First-principles data

RPBE predicts that Co3PtSi8 [C2/m] (on the lattice of Co3NiSi8) has a DOS within ~0.4 eV of EF of 0.254 states/eV per atom.
r²SCAN+rVV10 gives TiTa2MoAl8 [Imm2] a DOS within ~0.4 eV of EF of 0.466 states/eV per atom.
PW91 predicts that MnIr2NiAl4 [Cmmm] (using the MnCo2NiAl4 cell parameters) has a DOS within ~0.4 eV of EF of 0.411 states/eV per atom, a spin polarization near the Fermi level of -27.59 % and a maximum spin magnetic moment on a single atom of 0.949 μB.
PBE+D3(BJ) gives WReS2Se2 [Pm] (+4.5% equibiaxial strain in (001)) (remark: doubtful: the average over energy may be far from the value at the Fermi level itself, and can even change the other way) a DOS within ~0.4 eV of EF of 0.426 states/eV per atom.
RPBE predicts that HfTiVN3 [C2] has a DOS within ~0.4 eV of EF of 0.491 states/eV per atom, a spin polarization near the Fermi level of 18.14 % and a maximum spin magnetic moment on a single atom of 1.331 μB.
PBEsol predicts that Ba3ZrNb2O9 [Cmmm] has a DOS within ~0.4 eV of EF of 0.196 states/eV per atom.
PBE gives Ti3ZrNb2N6 [P3m1] (at a pressure of 12 GPa) a DOS within ~0.4 eV of EF of 0.419 states/eV per atom.
LDA gives VPt2Si3 [Pmc21] (+3% biaxial strain in the (001) plane) a DOS within ~0.4 eV of EF of 0.358 states/eV per atom, an E_strained − E_unstrained of 26.52 meV per atom and an average in-plane stress (tensile positive) of 9.858 GPa.
PBE predicts that ZrTiSi4 [C2/m] (+1.6% equibiaxial strain in (100)) has a DOS within ~0.4 eV of EF of 0.286 states/eV per atom.
PW91 predicts that MgCdMnO3 [P3m1] has a DOS within ~0.4 eV of EF of 0.087 states/eV per atom, a spin polarization near the Fermi level of 64.44 % and a maximum spin magnetic moment on a single atom of 4.480 μB.
PBEsol gives ZrSi [Cmcm] a DOS within ~0.4 eV of EF of 0.439 states/eV per atom.
PBE gives In6SbBi5 [Pmm2] (-1% equibiaxial strain in (001)) (remark: doubtful) a DOS within ~0.4 eV of EF of 0.280 states/eV per atom.
r²SCAN+D3(BJ) gives TaPI [P-6m2] (P-6m2 order with 30% unlike pairs) a DOS within ~0.4 eV of EF of 0.598 states/eV per atom.
PBE+D3(BJ) predicts that Sb [R-3m] (remark: doubtful) has a DOS within ~0.4 eV of EF of 0.424 states/eV per atom and a total-energy difference E − E_R-3m of 9.43 meV per atom.
PBEsol predicts that GeSi11C2 [R3m] has a DOS within ~0.4 eV of EF of 0.119 states/eV per atom.
PBEsol gives AgAuPd2In8 [P422] (remark: doubtful) a DOS within ~0.4 eV of EF of 0.374 states/eV per atom.
PBE predicts that Ga3O4 [Fd-3m] (+1.6% uniaxial strain along [001], other dimensions held) has a DOS within ~0.4 eV of EF of 0.207 states/eV per atom, an E_strained − E_unstrained of 1.841 meV per atom and a longitudinal stress in uniaxial tension (+) or compression (−) of 3.188 GPa.
WC predicts that Co3NiSi8 [Pm-3m] has a DOS within ~0.4 eV of EF of 0.293 states/eV per atom.
r2SCAN gives PdNiGeSi [Pm] (-2% [100] uniaxial strain) a DOS within ~0.4 eV of EF of 0.276 states/eV per atom, an E_strained − E_unstrained of 2.794 meV per atom and a longitudinal stress in uniaxial tension (+) or compression (−) of -3.160 GPa.
r2SCAN predicts that SnGe5Si2 [P3m1] (P3m1 ordering, 40% unlike pairs) has a DOS within ~0.4 eV of EF of 0.072 states/eV per atom and a relative energy taking the P3m1 atomic ordering with 20% unlike-species pairs as zero of 1.780 meV per atom.
r²SCAN+rVV10 predicts that CuSn5O6 [Cm] (at a pressure of 10 GPa) has a DOS within ~0.4 eV of EF of 0.259 states/eV per atom.
PBE gives TiVO4 [Pmmm] (-1.5% equibiaxial strain in (001)) a DOS within ~0.4 eV of EF of 0.375 states/eV per atom, a spin polarization near the Fermi level of 88.80 %, a maximum spin magnetic moment on a single atom of 1.035 μB, an E_strained − E_unstrained of 8.948 meV per atom and an average in-plane stress (tensile positive) of -9.157 GPa.
LDA gives Sr2MnO3Cl [P4/nmm] (spin-restricted) a DOS within ~0.4 eV of EF of 0.673 states/eV per atom.
AM05 predicts that NbAl5 [P6322] (-0.8% [0001] uniaxial strain) (remark: doubtful: the average over energy may be far from the value at the Fermi level itself, and can even change the other way) has a DOS within ~0.4 eV of EF of 0.495 states/eV per atom.